* BiBa2NbO6 (space group P4/mmm): MACE-MPA-0 (machine-learned potential) isotropic shear modulus μ (Hill approximation) 49.60 GPa, Young's modulus (Voigt–Reuss–Hill average) 128.7 GPa, stiffness matrix element C11 215.6 GPa, stiffness matrix element C12 53.24 GPa, stiffness matrix element C13 51.00 GPa, stiffness matrix element C33 210.0 GPa
* YIn4N5 (space group I4/m): PET-OMAD-S+D3(BJ) (machine-learned potential) isotropic shear modulus μ (Hill approximation) 102.2 GPa, Young's modulus (Voigt–Reuss–Hill average) 257.0 GPa, stiffness matrix element C11 314.2 GPa, stiffness matrix element C12 118.0 GPa, stiffness matrix element C13 110.4 GPa, stiffness matrix element C33 283.6 GPa
* cubic double perovskite Cs2InSbBr6: PBEsol (remark: doubtful) isotropic shear modulus μ (Hill approximation) 7.15 GPa, Young's modulus (Voigt–Reuss–Hill average) 19.03 GPa, stiffness matrix element C11 42.50 GPa, stiffness matrix element C12 6.98 GPa, stiffness matrix element C44 3.47 GPa, ν_VRH 0.332
* Cd2Zn2Se2TeS (space group P3m1): PBEsol isotropic shear modulus μ (Hill approximation) 19.00 GPa, Young's modulus (Voigt–Reuss–Hill average) 51.07 GPa, stiffness matrix element C11 78.04 GPa, stiffness matrix element C12 42.55 GPa, stiffness matrix element C13 37.03 GPa, stiffness matrix element C33 103.3 GPa
* CrCo3Si4 (space group R3): PET-OMat-S (machine-learned potential) isotropic shear modulus μ (Hill approximation) 102.4 GPa, Young's modulus (Voigt–Reuss–Hill average) 260.9 GPa, stiffness matrix element C11 327.4 GPa, stiffness matrix element C12 116.2 GPa, stiffness matrix element C13 132.4 GPa, stiffness matrix element C33 314.2 GPa
* MgAl2 (space group Fd-3m): PET-OMAD-S (machine-learned potential) isotropic shear modulus μ (Hill approximation) 15.56 GPa, Young's modulus (Voigt–Reuss–Hill average) 43.16 GPa, stiffness matrix element C11 79.08 GPa, stiffness matrix element C12 56.28 GPa, stiffness matrix element C44 19.16 GPa, ν_VRH 0.387
* Zr2CN (space group P4/mmm): PET-OMat-S (machine-learned potential) isotropic shear modulus μ (Hill approximation) 160.2 GPa, Young's modulus (Voigt–Reuss–Hill average) 390.3 GPa, stiffness matrix element C11 436.5 GPa, stiffness matrix element C12 149.0 GPa, stiffness matrix element C13 105.9 GPa, stiffness matrix element C33 485.6 GPa
* PtPb2 (space group P31m): SevenNet-0 (machine-learned potential) isotropic shear modulus μ (Hill approximation) 7.88 GPa, Young's modulus (Voigt–Reuss–Hill average) 21.85 GPa, stiffness matrix element C11 60.91 GPa, stiffness matrix element C12 35.18 GPa, stiffness matrix element C13 22.75 GPa, stiffness matrix element C33 31.12 GPa
* PtAgCu2 (space group R3m): EAM (force field) isotropic shear modulus μ (Hill approximation) 40.20 GPa, Young's modulus (Voigt–Reuss–Hill average) 110.2 GPa, stiffness matrix element C11 228.4 GPa, stiffness matrix element C12 124.4 GPa, stiffness matrix element C13 93.68 GPa, stiffness matrix element C33 202.1 GPa
* monoclinic indium(II) selenide (space group C2/m): PET-OMAD-S+D3(BJ) (machine-learned potential) isotropic shear modulus μ (Hill approximation) 19.70 GPa, Young's modulus (Voigt–Reuss–Hill average) 52.05 GPa, ν_VRH 0.321
* Cu2AlGaO4 (space group P-3m1): PBE isotropic shear modulus μ (Hill approximation) 68.17 GPa, Young's modulus (Voigt–Reuss–Hill average) 178.9 GPa, stiffness matrix element C11 248.2 GPa, stiffness matrix element C12 77.68 GPa, stiffness matrix element C13 89.51 GPa
* TaSi2C2Sn (space group P3m1): PET-OMat-S (machine-learned potential) isotropic shear modulus μ (Hill approximation) 40.70 GPa, Young's modulus (Voigt–Reuss–Hill average) 112.5 GPa, stiffness matrix element C11 304.6 GPa, stiffness matrix element C12 106.9 GPa, stiffness matrix element C13 49.90 GPa, stiffness matrix element C33 408.3 GPa